Computed values

[r2SCAN+rVV10] (0001)-oriented β-Si3N4 covered by NH2 and NH species at respective areal densities of 6.0 and 6.0 per nm², etch step (*N)2(*NH)SiCl + HCl(g) → (*N)(*NH)SiCl2 + *NH (HCl breaking the Si-N back bond (to *N)), 1.50 nm² cell: length of the new Si-Cl bond in the product = 2.36 Å, length of the new N-H bond in the product = 1.01 Å